Within r2SCAN+rVV10, BaSr2GeO in P4/mmm, No. 123 is found to have an imaginary part of the dielectric constant due to interband transitions at 0.5 eV of 9.8, an imaginary part of the dielectric constant due to interband transitions at 0.75 eV of 9.1, an imaginary part of the dielectric constant due to interband transitions at 1 eV of 8.9, an imaginary part of the dielectric constant due to interband transitions at 1.25 eV of 8.9, an imaginary part of the dielectric constant due to interband transitions at 1.5 eV of 9.6 and an imaginary part of the dielectric constant due to interband transitions at 2 eV of 9.8.
Within r2SCAN+rVV10, KCaBr3 in Pnma is found to have an effective mass of holes in the b direction of 2.7 m_e, a hole effective mass along the c axis of 4.5 m_e and an a-axis hole mass mh,a of 5.6 m_e.